Ga4PtRh3Sr2 (P-4m2, #115), Zn(Ga) center (site 2 of 3), 1 out of 16 / r²SCAN / lattice constant a 4.322 Å / c-axis length 10.20 Å / doped-site bond distance d_avg, averaged over the 4 nearest neighbours 2.532 Å / volumetric strain based on volume per atom -0.091 %
LiMoS2 (P-1), N substituting for S (site 3 of 4), 1 in 24 / DD-RSH-CAM (remark: doubtful: the cells may be in different spin or electronic states, so their differences needn't come from the stated change) / theoretical width of the largest electronic gap close to EF 1.585 eV / theoretical ε(lowest unoccupied) − ε(highest occupied) 1.585 eV / maximum site-projected spin moment 1.272 Bohr magnetons
Hf3Mn2S8 (C2/m, #12) / HSE / formation energy -1.53 eV atom⁻¹
Cu2Mg (P6_3/mmc, #194), V(Mg)⁰ center, periodic cell with 36 atoms / r²SCAN+rVV10 / N(E) within ~0.4 eV of EF 0.369 states/eV per atom